rev-vdW-DF2 predicts that the band of the umbrella of CH3 bonded to Si (3 modes per cell) at the reacting site before the step O-H* + HfCl4 → O-HfCl3* + HCl on SiO₂(101) (α-cristobalite) terminated by 2.4 OH and 2.4 trimethylsilyloxy groups per nm² (simulation cell of 1.6 nm²) (remark: not checked against measurements; one of several forms of this termination) has an IIR per cell (E ⊥ surface) of 1.3 km/mol.
r2SCAN+rVV10 predicts that the band of the antisymmetric Si-H stretch of SiH3 bonded to Ge (one mode per cell) at the reacting site after the step Si2H6(g) → SiH3* + SiH3* (at two bonded surface atoms (bare Si and bare Ge)) on otherwise H-passivated (110) surface of Si (simulation cell of 1.3 nm²) (remark: not checked against measurements; the product may have lower forms) has an IIR per cell (E ⊥ surface) of 0.6 km/mol.
DFT (PBEsol) gives the band of the bend of CH bonded to two C (mixed with the C-C stretch of CH bonded to two C; the 4th highest in wavenumber of 9 such; one mode per cell) at the reacting site after the step N-H* + SiPh(OMe)3 → N-SiPh(OMe)2* + MeOH on β-Si₃N₄(0001) surface terminated with 6.0 NH₂ and 6.0 NH per nm² (simulation cell of 1.5 nm²) (remark: not checked against measurements; the product may have lower forms; rough, from few k-points) an integrated IR absorption intensity per cell, summed over both in-plane polarisations of 1.6 km/mol.
DFT (PBEsol) predicts that the band of the Ga-O stretch of OH bonded to Ga (one mode per cell) at the reacting site after the step O-SiH2(NEt2)* + H2O → O-SiH2(OH)* + HNEt2 (earlier: SiH2(NEt2)2 binds at O-H and loses NEt2 as HNEt2) on amorphous InGaZnO₄ with 6.9 OH/nm² (simulation cell of 1.2 nm²) (remark: not checked against measurements; one small patch, and a learned potential made the glass; the product may have lower forms; rough, from few k-points) has an integrated IR absorption intensity per cell, summed over both in-plane polarisations of 63 km/mol.
DFT (PBEsol) gives the band of the bend of CH bonded to two C and N (the higher in wavenumber of 2 such; 2 modes per cell) at the reacting site after the step SiH3(NiPr2) → SiH3* + NiPr2* on uncovered (0001) face of ruthenium (simulation cell of 1.0 nm²) (remark: not checked against measurements; the product may have lower forms) an IIR per cell (E ⊥ surface) of 9.7 km/mol.
DFT (PBEsol) gives the band of the Al-O stretch of OH bonded to two Al (one mode per cell) at the reacting site before the step O-HfCl3* + H2O → O-HfCl2(OH)* + HCl (earlier: HfCl4 binds at O-H and loses Cl as HCl) on (0001)-oriented α-Al₂O₃ with a hydroxylated surface (15.3 bridging OH sites/nm²) (simulation cell of 1.4 nm²) (remark: not checked against measurements; less sure, as it couples to atoms that were held; rough, from few k-points) an integrated IR absorption intensity per cell, summed over both in-plane polarisations of 270 km/mol.